Computed values

Task: estimate the r2SCAN+rVV10 with HSE06 band edges result for Sn on In's site in ZnIn2Te3Se [P1] (site 1a at 0.24 0.76 0.48).
Answer: full width at half maximum of the emission band at 300 K for hole capture at charge 0 0.32 eV

Q: What does DFT-r2SCAN give for a Cu2CdSiTe2S2(110) slab [C2] (top layer a half layer of Te, then Cd, from the bulk band edges)?
A: The E_vac − E_CBM is 3.97 eV.

Q: What does DD-RSH-CAM give for the Y_i defect in Y(CN2)F [P21/m]?
A: The transition level ε(+3/+1) measured from the VBM is 3.25 eV, the transition level ε(+3/+1) measured down from the CBM is 2.49 eV, the transition level ε(+1/0) measured from the VBM is 4.35 eV and the transition level ε(+1/0) measured down from the CBM is 1.39 eV.

Task: estimate the r2SCAN+rVV10 with HSE06 band edges result for the Va_Hg defect in zinc-blende mercury(II) sulfide (growth conditions giving the lowest defect formation energy).
Answer: formation energy at the VBM for charge state +2 0.71 eV, formation energy at the VBM for charge state +1 1.09 eV and formation energy at the VBM for charge state 0 1.48 eV

Task: estimate the DFT-r2SCAN result for a RuSeS(110) slab [P213] (top layer S, then Ru2SeS).
Answer: E_surf 1.42 J m⁻²

Q: What does r2SCAN with HSE06 band edges give for the Va_O defect in Al4SiO8 [C2/m] (Wyckoff site 4i, x = 0.36, y = 0, z = 0.54) (remark: further charges may be stable)?
A: The zero-phonon line (ZPL) for hole capture at q = 0 is 3.35 eV, the E_rel (h⁺ capture at q = 0) is 1.63 eV, the mean energy of the phonons coupled to hole capture by a centre of charge 0 is 69 meV, the classical hole capture barrier (q = 0) is 0.45 eV, the emission peak energy for radiative hole capture in charge state 0 is 1.71 eV and the full width at half maximum of the emission band at 300 K for hole capture at charge 0 is 0.85 eV.

Q: What does r2SCAN with HSE06 band edges give for the Va_Si defect in Ge7Si25 [P1] (Wyckoff 1a (0.87, 0.88, 0.13), at the chemical potential limit that most favors the defect) (remark: further charges may be stable)?
A: The defect formation energy E^f for a mid-gap Fermi level is 3.35 eV.

Q: What does DFT-HSE06 give for migration of the Ar interstitial in GaSb (gallium(III) antimonide) (zinc-blende, q=0)?
A: The E_mig for diffusion in three dimensions is 1.31 eV.

Q: What does DFT-r2SCAN give for the neutral Va_Sc defect in ordered Sc0.125Al0.875N [Cm] (Sc-rich conditions)?
A: The unrelaxed defect formation energy is 9.58 eV and the change in total magnetization is 3 μB.

Q: What does DFT-HSE06 give for the As_Ge–H_i pair in diamond-cubic germanium [Fd-3m] (remark: shallow levels aren't counted)?
A: The only stable defect charge is 0 e.

Q: What does r2SCAN with HSE06 band edges give for the H_i defect in Bi3InO6 [R-3] (growth conditions giving the lowest defect formation energy)?
A: The defect formation energy E^f for a mid-gap Fermi level is 0.45 eV.

Task: estimate the r2SCAN+rVV10 with HSE06 band edges result for the Va_S defect in CsSmSiS4 [P212121] (Wyckoff 4a (0.11, 0.25, 0.85), at the chemical potential limit that most favors the defect).
Answer: defect formation energy E^f for a mid-gap Fermi level 1.58 eV

Q: What does r2SCAN with HSE06 band edges give for the Y_Sr defect in Sr2P6O17 [P21] (Wyckoff 2a (0.19, 0, 0.38), at the chemical potential limit that most favors the defect)?
A: The defect formation energy E^f for a mid-gap Fermi level is 1.12 eV.

Task: estimate the r2SCAN with HSE06 band edges result for the F_S defect in Ca(SCN)2 (calcium thiocyanate) [C2/c] (μ_i fixed by the host's decomposition phases) (remark: further charges may be stable).
Answer: formation energy at the VBM for charge state +1 2.21 eV and formation energy at the VBM for charge state -1 3.96 eV

Q: What does r2SCAN with HSE06 band edges give for the Li_Ca defect in Ca2Al2Hf2O9 [Pbcn] (remark: further charges may be stable)?
A: The transition level ε(0/−1) measured from the VBM is 1.54 eV and the transition level ε(0/−1) measured down from the CBM is 5.30 eV.

Q: What does r2SCAN with HSE06 band edges give for the Va_Al defect in CuAu-ordered Ga0.5Al0.5As [P-4m2] (growth conditions giving the lowest defect formation energy) (remark: further charges may be stable)?
A: The defect formation energy E^f for a mid-gap Fermi level is 2.58 eV.